Simulation summary

The 197Au Mössbauer spectrum of orthorhombic AuGeTe2 (Pmm2) was studied in r2SCAN+rVV10, where its quadrupole splitting ΔE_Q of Au equals 0.07 mm/s.

Within r2SCAN shifted to the HSE06 gap, triclinic AgCu2SiF8 (P-1) is found to have a photovoltaic efficiency limit of a 0.5 μm film from direct optical transitions of 7.7 %.

triclinic Mg2MnNbO6 (P1) was studied in r2SCAN+U, where its single-axis rms displacement u_rms (Mg, 298 K) equals 0.074 Å, its single-axis rms displacement u_rms (Mn, 298 K) equals 0.061 Å, its single-axis rms displacement u_rms (Nb, 298 K) equals 0.057 Å and its single-axis rms displacement u_rms (O, 298 K) equals 0.073 Å.

Within DFT (r2SCAN), monoclinic Sr4IrGa (C2/c) is found to have an Ir-site V_zz of -26.3 ×10²¹ V/m², an Ir quadrupolar asymmetry parameter η_Q of 0.17, a magnitude of e²qQ/h at the Ir site of 519 MHz and an Ir NQR frequency ν_NQR (highest line) of 261 MHz.

hexagonal Sc5Au3 (P6_3/mcm) was studied in DFT (r2SCAN), where its Au-site V_zz equals 14.8 ×10²¹ V/m², its Au quadrupolar asymmetry parameter η_Q equals 0.55, its magnitude of e²qQ/h at the Au site equals 195 MHz and its Au NQR frequency ν_NQR (highest line) equals 102 MHz.

tetragonal Li4Ba2TlBi3 (P-4m2) was studied in r2SCAN+rVV10, where its Ba-site V_zz equals 5.92 ×10²¹ V/m², its Ba quadrupolar asymmetry parameter η_Q equals 0.18, its magnitude of e²qQ/h at the Ba site equals 33.8 MHz and its Ba NQR frequency ν_NQR (highest line) equals 17.0 MHz.

Within r2SCAN+rVV10, the 197Au Mössbauer spectrum of CsRbAu2Se2 (Amm2) is found to have a quadrupole splitting ΔE_Q of Au of -5.23 mm/s, an Au-site V_zz of -49.2 ×10²¹ V/m² and an Au quadrupolar asymmetry parameter η_Q of 0.12.

Within r2SCAN with spin–orbit coupling, rhombohedral Y2Fe17N3 is found to have a μ_orb of Y (spins ∥ c) of -0.010 Bohr magnetons, an Y orbital moment for magnetization along the a axis of -0.008 Bohr magnetons and a N orbital moment for magnetization along the a axis of 0.004 Bohr magnetons.

Ca5Au2Ga2 (Cmce) was studied in DFT (r2SCAN), where its Au-site V_zz equals -2.98 ×10²¹ V/m², its Au quadrupolar asymmetry parameter η_Q equals 0.69, its magnitude of e²qQ/h at the Au site equals 39.4 MHz and its Au NQR frequency ν_NQR (highest line) equals 21.2 MHz.

Within DFT (r2SCAN), rhombohedral SrIrInSn (R3m) is found to have an Ir-site V_zz of 18.3 ×10²¹ V/m² and an Ir quadrupolar asymmetry parameter η_Q of 0.00.

a RhSi(100) contact on Bi12GeO20(100) was studied in r2SCAN+rVV10 with HSE06 band edges (remark: this method failed a lab check: a barrier's change between two metals on one substrate), where its E_c − E_F at the interface equals 0.96 eV.

orthorhombic V6IrAl (Amm2) was studied in DFT (r2SCAN), where its Ir-site V_zz equals -5.91 ×10²¹ V/m², its Ir quadrupolar asymmetry parameter η_Q equals 0.46, its magnitude of e²qQ/h at the Ir site equals 117 MHz and its Ir NQR frequency ν_NQR (highest line) equals 60.3 MHz.